Calculated properties

With AM05, we obtain for Al$_{2}$BiSbTe$_{4}$ [P2/m] a ΔE$_{f}$ of -0.09 eV/atom.

With GGA-PBEsol, we obtain for the W-Ru compound W$_{3}$Ru$_{5}$ [P$\bar{6}$m2] a ΔE$_{f}$ of 0.08 eV/atom.

Calculations on SrCaAlTaO$_{6}$ [F$\bar{4}$3m] with r2SCAN meta-GGA yield a ΔE$_{f}$ of -3.34 eV/atom.

With PET-OMAD-S (machine-learned potential), we obtain for the La-Y-Ga-Al compound LaYGaAl [F$\bar{4}$3m] a ΔE$_{f}$ of -0.47 eV/atom.